Crystal & Symmetry & System & Method & Result \\
\hline
SrNi2As2 & I4/mmm & +1% biaxial strain in the (001) plane & RPBE & minimum optical phonon frequency ω$_{min}$ at the Γ point (imaginary modes negative) 57.04 1/cm \\
In4AsN3 & P-43m & +0.75% uniaxial strain along [001] & PBE & strain energy 0.176 meV per atom; uniaxial stress σ (positive in tension) 0.476 GPa \\